GGA-PBEsol run on ordered Sc0.5Al0.5N [P3m1, No. 156], -4.5% biaxial strain in the (0001) plane finished: unit-cell parameter a = 3.178 angstrom, lattice constant c = 5.373 angstrom, crystal density = 3.531 g cm⁻³, mean nearest-neighbor separation = 1.920 angstrom, distance from aluminum to the closest atom in its first coordination shell = 1.882 angstrom, maximum first-shell bond length around aluminum = 1.923 angstrom